First-principles data

crystal; symmetry; case; functional; remark; theoretical energy gap [eV]; observed
zinc-blende SiGe; -; superlattice with 1/1 periodicity; GW (G0W0 from PBE); -; 1.04; Si0.5Ge0.5 (alloy, amorphous): optical gap 1.45 eV (film, hydrogenated a-Si,Ge:H, about 50 at.% Ge, glow discharge, Tauc plot)
wurtzite aluminum monophosphide; -; -; GW (G0W0 from PBE); -; 2.78; AlP (cubic, F-43m): band gap 2.4 eV (298 K)
SnRbCsCl6; F-43m, No. 216; superlattice with 1/1 periodicity; GW (G0W0 from PBE); -; 5.08; -
SnInAg2; P2/c, No. 13; superlattice with 4/4 periodicity; DFT-PBEsol; -; 0.00; -
ScGaN2; P4/mmm; -; DFT-PBEsol; -; 0.00; -
In3NAs2; Imm2, No. 44; -; DFT-HSE06; -; 0.00; -
tungsten(IV) sulfide (WS2); -; 2D sheet, bilayer, one layer rotated by 180°, S directly above S; DFT-HSE06; -; 2.27; -
YCaRbTe3; Cmcm, No. 63; -; r2SCANh; -; 2.30; -
CdMgSi2P4; I-4, No. 82; -; HSE06@PBE; -; 2.10; -
CdZnTe2; P-4m2, No. 115; -; HSE06@PBE; -; 1.69; -
Y2AlGaN4; P3m1; 2 + 2 superlattice; rev-vdW-DF2; -; 1.12; -
Sb2SeTe2; -; sheet, two layers, turned 180°, Se over Te; r2SCAN+D3(BJ); -; 0.46; -
SnZrSe2S2; Cmmm, No. 65; superlattice with 1/1 periodicity; SCAN; -; 0.00; -
Ni2SbAs; P-6m2; -; DFT-PBEsol; -; 0.00; -
InSc2N3; Immm, No. 71; -; mBJ; -; 2.06; -
PbSnSTe; R3m; -; mBJ; -; 0.67; -
GeSSe; -; 2D sheet, bilayer, parallel stacking, Se over Ge; DFT (LDA); -; 0.00; -
Co2Hf; Fd-3m, No. 227; -; DFT (LDA); -; 0.00; -
AlGaIn2Sb2As2; Pmm2, No. 25; superlattice with 2/2 periodicity; DFT-PBEsol; -; 0.00; -
PbSnCSi; Pm, No. 6; superlattice with 2/2 periodicity; DFT-r2SCAN; -; 0.00; -
SnPbSSe; R3m, No. 160; -; HSE03; doubtful: the step to a band edge, which was taken from another method's bands, may not hold here; 0.00; -
AlScN2; P3m1, No. 156; -; GW (G0W0 from PBE); -; 4.27; -
NiCoSi2Ge2; P4/mmm, No. 123; superlattice with 2/2 periodicity; DFT-PBEsol; -; 0.00; -
InSbSe2Te; -; 2D sheet; DFT-HSE06; -; 1.09; -